Li-substituted ZnTe (F-43m, 1.56% Li occupancy on the Zn site, 2.8×10²⁰ cm⁻³), periodic impurity array (q = 0), undoped r2SCAN+rVV10 latt. params., w/o SOC by LAK on r2SCAN geometries (remark: the same calculation in HSE06 missed its lab check) → calculated ΔE_g on doping (host-like band edges) 0.000 eV
N-doped 2H-MoS2 (P63/mmc) with 2.08% of S sites substituted (7.7×10²⁰ cm⁻³), neutral dopants periodically arranged in the layered bulk, cell fixed to the undoped r2SCAN+rVV10 one, spin-orbit interaction omitted by LAK on r2SCAN+rVV10 geometries (remark: the same calculation in HSE06 missed its lab check) → calculated ΔE_g on doping (host-like band edges) -0.107 eV
O-substituted SiGe (F-43m, 1.56% O occupancy on the Ge site, 3.7×10²⁰ cm⁻³), ordered alloy, periodic array of neutral dopants, at the undoped r2SCAN lattice, site symmetry mm2, no spin-orbit coupling by LAK on r2SCAN geometries (remark: not checked against measurements; other states lie between the host-like edges) → calculated ΔE_g on doping (host-like band edges) 0.000 eV
hexagonal InN (P63mc) in which Ge substitutes for 2.78% of the In (dopant concentration 8.9×10²⁰ cm⁻³), neutral dopants on a regular lattice, r2SCAN cell of the dopant-free crystal, SOC off by TASK on r2SCAN geometries (remark: the same calculation in HSE06 missed its lab check) → calculated ΔE_g on doping (host-like band edges) -0.071 eV
O-substituted SiGe (F-43m, 3.12% O occupancy on the Si site, 7.3×10²⁰ cm⁻³), ordered alloy host, periodically repeated neutral impurities of 3m point symmetry, r2SCAN lattice of the dopant-free host, spin-orbit coupling not included by DFT-r2SCAN (remark: not checked against measurements; another form is close in energy, and other methods may prefer it; other states lie between the host-like edges) → calculated ΔE_g on doping (host-like band edges) 0.224 eV
cubic SrTiO3 (Pm-3m) with W on 6.25% of the Ti sites (1.0×10²¹ cm⁻³), periodic array of neutral dopants, at the undoped r2SCAN lattice, no spin-orbit coupling by LAK on r2SCAN geometries (remark: the same calculation in HSE06 missed its lab check) → calculated ΔE_g on doping (host-like band edges) 0.069 eV
3C-SiC (F-43m) with Tl on 1.56% of the C sites (7.6×10²⁰ cm⁻³), periodic array of neutral dopants, at the undoped r2SCAN lattice, no spin-orbit coupling by LAK on r2SCAN geometries (remark: not checked against measurements) → calculated ΔE_g on doping (host-like band edges) 0.082 eV
AlSb (F-43m) with Be on 1.56% of the Al sites (2.7×10²⁰ cm⁻³), periodic array of neutral dopants, at the undoped r2SCAN+rVV10 lattice, no spin-orbit coupling by LAK on r2SCAN geometries (remark: the same calculation in HSE06 missed its lab check) → calculated ΔE_g on doping (host-like band edges) -0.018 eV
Sn-substituted GaSb (F-43m, 3.12% Sn occupancy on the Ga site, 5.5×10²⁰ cm⁻³), periodic impurity array (q = 0), undoped r2SCAN+rVV10 latt. params., w/o SOC by LAK on r2SCAN geometries (remark: the same calculation in HSE06 missed its lab check) → calculated ΔE_g on doping (host-like band edges) -0.014 eV
cubic SrTiO3 (Pm-3m) doped with Hf on 6.25% of the Ti sites (1.0×10²¹ cm⁻³), neutral dopants on a regular lattice, r2SCAN cell of the dopant-free crystal, SOC off by TASK on r2SCAN geometries (remark: the same calculation in HSE06 missed its lab check; forms that distort the whole host were lower) → calculated ΔE_g on doping (host-like band edges) 0.065 eV
MgZnO2 (Pmc21) with Si replacing 6.25% of the Zn atoms, i.e. 1.3×10²¹ Si atoms per cm³, periodically doped ordered alloy, neutral impurities, r2SCAN cell parameters from before doping, excluding SOC by HSE06 on r2SCAN geometries (remark: this method missed its lab check) → calculated ΔE_g on doping (host-like band edges) -0.356 eV
antimony-doped 2H-WS2 (P63/mmc) at a doping concentration of 2.3×10²¹ cm⁻³ (6.25% of S sites), neutral dopants periodically arranged in the layered bulk, cell fixed to the undoped r2SCAN+rVV10 one, spin-orbit interaction omitted by LAK on r2SCAN+rVV10 geometries (remark: not checked against measurements; its carriers are neither clearly free nor bound) → calculated ΔE_g on doping (host-like band edges) -0.177 eV
S-doped GaAlAs2 (P-4m2, 1.56% of As sites substituted, 3.4×10²⁰ cm⁻³), periodically doped ordered alloy, neutral impurities, r2SCAN cell parameters from before doping, excluding SOC by TASK on r2SCAN geometries (remark: the same calculation in HSE06 missed its lab check) → calculated ΔE_g on doping (host-like band edges) -0.027 eV
crystalline ZnSe (F-43m) containing 6.25 I_Se impurities per hundred Se sites (1.4×10²¹ cm⁻³), neutral dopants on a regular lattice, r2SCAN cell of the dopant-free crystal, SOC off by HSE06 on r2SCAN geometries (remark: this method missed its lab check) → calculated ΔE_g on doping (host-like band edges) -0.052 eV
diamond:Sn (Fd-3m host, 3.12% Sn occupancy of the C sites, 5.5×10²¹ dopants per cm³), neutral dopants on a regular lattice, r2SCAN cell of the dopant-free crystal, SOC off by HSE06 on r2SCAN geometries (remark: this method missed its lab check; other states lie between the host-like edges) → calculated ΔE_g on doping (host-like band edges) -0.785 eV
Zn2SnO4 (P4122) with 25% of the Sn sites occupied by Ta (3.1×10²¹ cm⁻³), neutral dopants on a regular lattice, r2SCAN cell of the dopant-free crystal, SOC off by LAK on r2SCAN geometries (remark: the same calculation in HSE06 missed its lab check) → calculated ΔE_g on doping (host-like band edges) 0.286 eV
crystalline GaP (F-43m) containing 6.25 Si_Ga impurities per hundred Ga sites (1.5×10²¹ cm⁻³), neutral dopants on a regular lattice, r2SCAN cell of the dopant-free crystal, SOC off by TASK on r2SCAN geometries (remark: the same calculation in HSE06 missed its lab check) → calculated ΔE_g on doping (host-like band edges) -0.085 eV
wurtzite CdS (P63mc) with Ga on 6.25% of the Cd sites (1.2×10²¹ cm⁻³), periodic array of neutral dopants, at the undoped r2SCAN+rVV10 lattice, no spin-orbit coupling by HSE06 on r2SCAN geometries (remark: this method missed its lab check) → calculated ΔE_g on doping (host-like band edges) -0.342 eV
Al-substituted ZnSe (F-43m, 3.12% Al occupancy on the Zn site, 6.9×10²⁰ cm⁻³), neutral dopants on a regular lattice, r2SCAN cell of the dopant-free crystal, SOC off by HSE06 on r2SCAN geometries (remark: this method missed its lab check) → calculated ΔE_g on doping (host-like band edges) -0.063 eV